Task: estimate the r²SCAN's bands fitted to HSE06's (with spin-orbit coupling) result for Sr2AuBi in Fm-3m, #225 (temperature: 600, bands: hse06, carriers: electrons, doping: 19).
Answer: HSE06 band gap of the underlying bands, including spin–orbit coupling 0.39 eV